We ran optB88-vdW on delta′-dititanium nitride (+3% biaxial (001) strain at constant perpendicular cell length) (remark: doubtful: it includes the strain energy of another functional's geometry) and found that its energy relative to the unstrained cell is 4.415 meV/atom.
When CdHgTe2 [P-4m2] ((100) biaxial strain, ε = +1%) is calculated with Stillinger-Weber (force field), the energy relative to the unstrained cell is 1.480 meV/atom and the mean in-plane stress, positive in tension is 0.698 GPa.
We ran LDA on SnSi4Ge5 [I-4m2] (-0.5% uniaxial strain along [110]) and found that its energy relative to the unstrained cell is 0.183 meV/atom and its uniaxial stress, positive in tension is -0.536 GPa.
We ran GFN1-xTB (tight binding) on Al4AsP3 [Cm] ((001) biaxial strain, ε = +2.4%) and found that its energy relative to the unstrained cell is 8.504 meV/atom and its mean in-plane stress, positive in tension is 2.558 GPa.
When monoclinic rubidium molybdate (uniaxially strained by +1.5% along [100]) is calculated with PBEsol0 (remark: doubtful: it includes the strain energy of another functional's geometry), the energy relative to the unstrained cell is 0.652 meV/atom.
We ran PET-OMAD-S (machine-learned potential) on Sn3SeTe2 [P-3m1] (+2.4% biaxial strain in the (0001) plane, other dimensions held) and found that its energy relative to the unstrained cell is 9.976 meV/atom and its mean in-plane stress, positive in tension is 2.182 GPa.
When In8N5P3 [P3m1] (+3% biaxial (0001) strain at constant perpendicular cell length) is calculated with PBE, the energy relative to the unstrained cell is 18.56 meV/atom and the mean in-plane stress, positive in tension is 4.999 GPa.
We ran PBE+D3(BJ) on SSeW [Pm] ((001) biaxial strain, ε = -2.4%) and found that its energy relative to the unstrained cell is 18.70 meV/atom and its mean in-plane stress, positive in tension is -6.981 GPa.
We ran PBE on rhombohedral antimony [R-3m] (uniaxially strained by -1% along [11-20]) and found that its energy relative to the unstrained cell is 0.644 meV/atom and its uniaxial stress, positive in tension is -0.606 GPa.
We ran r2SCAN on β-quartz silicon dioxide (+2% biaxial (10-10) strain at constant perpendicular cell length) and found that its energy relative to the unstrained cell is 10.46 meV/atom and its mean in-plane stress, positive in tension is 6.384 GPa.
When GaAlP2 [P3m1] (+2% uniaxial strain along [1-100]) is calculated with r2SCAN, the energy relative to the unstrained cell is 3.613 meV/atom and the uniaxial stress, positive in tension is 2.837 GPa.
We ran LDA on Ag2BiO6P [R3] (uniaxially strained by -1.2% along [0001]) and found that its energy relative to the unstrained cell is 0.226 meV/atom and its uniaxial stress, positive in tension is -0.208 GPa.